DFT results

Compound & System & Theory & Remark & Result \\
\hline
oxygen vacancy near the interface between Al2O3 and As-terminated In0.5Ga0.5As(001) & 1.3 Å into the amorphous Al2O3 from interface 2, the lower As-terminated (001) face of In0.5Ga0.5As against Al2O3, at a site bonded to 3 Al & DFT-HSE06 & one site in one model & net spin moment (charge state 0) 0.00 μB; shortest distance across the vacancy, Al-Al (charge state 0) 2.96 Å \\
amorphous In-Ga-Zn oxide (In:Ga:Zn = 1:3:6) & O atom (bonded to 1 Ga and 2 Zn at 1.84 to 1.94 Å), defect-free, quenched sample 6 & r2SCAN with semicore states & such values missed their lab check; a learned potential made the glass & quadrupole coupling C_Q of ¹⁷O 4.94 MHz \\